Computed values

Task: estimate the DFT (PBEsol) result for a neutral native N interstitial (N_{i}) in phenacite-type Ge3N4 (28-atom cell).
Answer: max. displacement of host atoms 0.842 Å

Task: estimate the DFT (PBE) result for neutral B in an interstitial position (B_{i}) in WC-type NbN (36-atom cell).
Answer: max. displacement of host atoms 0.083 Å

Task: estimate the DFT (PBEsol) result for neutral H in an interstitial position (H_{i}) in monoclinic HfZr2TiO8 (Pm, no. 6) (24-atom cell).
Answer: max. displacement of host atoms 0.244 Å

Q: What does DFT (PBEsol) give for a neutral H interstitial in ScCu3In2O6 (C2/m) (36-atom cell)?
A: The max. displacement of host atoms is 0.191 Å.

Task: estimate the DFT (PBEsol) result for neutral N in an interstitial position (N_{i}) in hexagonal Cu3Sn (P63/mmc, no. 194) (24-atom cell).
Answer: max. displacement of host atoms 0.277 Å

Task: estimate the DFT (PBEsol) result for a neutral native Sb interstitial (Sb_{i}) in tetragonal In2PSb (P-4m2, no. 115) (32-atom cell).
Answer: max. displacement of host atoms 1.502 Å

Q: What does DFT (PBEsol) give for a neutral Ga interstitial in CuAu-I ordered InGaAs2 (P-4m2) (32-atom cell)?
A: The max. displacement of host atoms is 0.091 Å.

Q: What does DFT (PBEsol) give for neutral O in an interstitial position (O_{i}) in rhombohedral MoB2 (24-atom cell)?
A: The max. displacement of host atoms is 0.344 Å.

Q: What does DFT (PBE) give for a neutral native Pb interstitial (Pb_{i}) in trigonal Pb2SnSe3 (P-3m1, no. 164) (24-atom cell)?
A: The max. displacement of host atoms is 2.876 Å.

Q: What does DFT (PBEsol) give for neutral H in an interstitial position (H_{i}) in tetragonal Ti2PtAu (P4/mmm, no. 123) (32-atom cell)?
A: The max. displacement of host atoms is 0.110 Å.

Task: estimate the DFT (PBEsol) result for a neutral native O interstitial (O_{i}) in cuprite (Cu2O) (24-atom cell).
Answer: max. displacement of host atoms 0.416 Å

Task: estimate the DFT (PBE) result for a neutral native Fe interstitial (Fe_{i}) in marcasite-type FeSe2 (24-atom cell) (remark: doubtful).
Answer: max. displacement of host atoms 0.193 Å